DFT results

Task: estimate the HSE06 ΔSCF on r2SCAN+rVV10 geometries result for a C atom (in a molecule with no bond to the surface; bonded to H and 2 C) of intact adsorbed 2,2,6,6-tetramethyl-3,5-heptanedione (enol) on hydroxyl-terminated α-Al2O3(0001) at a bridging OH coverage of 15.3 nm⁻² (coverage 0.73 per nm²) (remark: not checked against measurements).
Answer: core-level C 1s binding-energy shift (relative to C bonded to H and 2 C in gaseous Hthd) -0.32 eV

Task: estimate the r2SCAN ΔSCF on r2SCAN+rVV10 geometries result for a C atom (in a molecule with no bond to the surface; bonded to H, O and C) of intact adsorbed butanal on α-cristobalite SiO2 (101) with a trimethylsiloxy grafting density of 2.4 nm⁻² and a surface OH density of 2.4 nm⁻² (coverage 0.61 per nm²) (remark: not checked against measurements; one of several forms of this termination; at best metastable, as a reacted form is lower; less sure, as electrons probably drifted into a level that the hole pulls down).
Answer: core-level C 1s binding-energy shift (relative to C bonded to H, O and C in gaseous butanal) -0.88 eV and final-state (screening) part of the C 1s shift (relative to C bonded to H, O and C in gaseous butanal) -1.19 eV

Q: What does HSE06 ΔSCF on r2SCAN+rVV10 geometries give for a C atom (bonded to O and 2 Co, and to N of the surface) of intact adsorbed dicobalt hexacarbonyl tert-butylacetylene on bare β-Si3N4(0001) (coverage 0.67 per nm²) (remark: not checked against measurements; the surface is metastable, as it has a lower form; partly dissociated, with a bond stretched by over 18%; at best metastable, as a reacted form is lower; a bond of the surface opens; less sure, as electrons probably drifted into a level that the hole pulls down)?
A: The core-level C 1s binding-energy shift (relative to C bonded to O and Co in gaseous CCTBA, a mean over 6 such atoms) is -1.39 eV.

Q: What does r2SCAN ΔSCF give for Ti on Si's site next to interstitial N in 4H-SiC (space group P63mc) (4H polytype, charge -1, on the Si site with 4 C at 1.88 to 1.89 Å and the C site with 4 Si at 1.88 to 1.90 Å, atom: C with 1 N at 1.38 Å, 2 Si at 1.79 Å and 1 Ti at 2.06 Å, 1.4 Å from the defect) (remark: such values missed their lab check)?
A: The ΔEB(C 1s) relative to the same site in the perfect lattice is -0.95 eV, the C 1s XPS chemical shift vs. the mean of all carbon sites in the defect-free crystal is -0.97 eV, the initial-state contribution to the C 1s core-level shift relative to the same site in the perfect crystal is -0.93 eV and the ΔEB(C 1s) due to final-state effects (vs. the same site in the pristine host) is -0.02 eV.